DFT results

Formula & Symmetry & Functional & Computed least direct gap [eV] & Computed band gap with spin-orbit coupling [eV] \\
\hline
cesium nickel fluoride (Cs$_{2}$NiF$_{6}$) & Fm-3m & hybrid DFT (HSE06) & 4.73 & 4.60 \\
Sr2RhSnO6 & P21/c & DFT (r2SCAN) & 0.25 & 0.14 \\